Calculated properties

## Pt4ScZn3 (space group I4/mmm)
r2SCAN meta-GGA results
elastic tensor component C11: 254 GPa
elastic tensor component C12: 155 GPa
elastic tensor component C13: 150 GPa
elastic tensor component C33: 249 GPa
elastic tensor component C44: 85.3 GPa
elastic tensor component C66: 116 GPa